- GaAlSeS2 (space group P-3m1), (0001) surface: r²SCAN+rVV10 (remark: about 2.2 eV less on a face of like energy) semilocal ionization energy 7.50 eV, semi-local DFT electron affinity (EA) 5.26 eV
- orthorhombic IrSi, (011) face: r2SCAN meta-GGA E_surf 1.67 J/m^2
- tetragonal KCa₂Y₂Os₆Si₆ (space group I4/mmm): r2SCAN meta-GGA mean atomic volume 21.0 Å³/atom
- monoclinic Ca₂AuBi (space group P2₁/m): r2SCAN meta-GGA mean atomic volume 28.5 Å³/atom
- tetragonal SiB₂S (space group I4̄2d), (101) face: r2SCAN meta-GGA E_surf 1.34 J/m^2
- cubic EuF₂ (space group Fm3̄m): HSE06 hybrid DFT heat of formation -3.97 eV per atom; vs experiment: formation enthalpy -1188 kJ/mol, or -4.104 eV/atom
- rhombohedral Y₂OsIr₃ (space group R3̄m), (202̄5) face: r2SCAN meta-GGA E_vac − E_F 3.51 eV
- tetragonal Y₂MgCu₂ (space group P4/mbm), (210) face: r2SCAN meta-GGA E_surf 1.23 J/m^2
- orthorhombic V₂Si₂O₈(OH)₂·H₂O (space group P2₁2₁2), (001) face: r²SCAN+U+rVV10 valence band maximum below the vacuum level 7.44 eV
- triclinic KBa₇Sr₇Gd(O₂)₁₆ (space group P1): r2SCAN meta-GGA mean atomic volume 15.6 Å³/atom
- Cd4In2Te7 (space group C2): HSEsol computed smallest direct gap 1.10 eV, density 5.83 g cm⁻³, E_hull (compound itself excluded from the hull) 53 meV/atom
- monoclinic AgSeO₃ (space group C2/m), (001) face: r²SCAN+rVV10 E_vac − E_F 5.48 eV
- orthorhombic CuAl₂ (space group Fddd): r2SCAN meta-GGA magnetic moment 0.00 μB per atom
- orthorhombic LaPt₂Au₃ (space group Imm2): DFT-LDA heat of formation -0.64 eV per atom
- Ac5Ni6Rh4B10C5 (space group I4/mmm): r2SCAN meta-GGA density 8.93 g cm⁻³, E_hull (compound itself excluded from the hull) 34 meV/atom, E_coh per atom 6.03 eV per atom, density of states at the Fermi energy 0.22 per eV per atom
- monoclinic ZnGa₆Ge₂S₁₄ (space group C2), H interstitial defect: the study of a defect (r²SCAN, against HSE06's band edges, with one trapped carrier's self-interaction removed) E_form (mid-gap Fermi level, growth conditions favoring the defect) 0.87 eV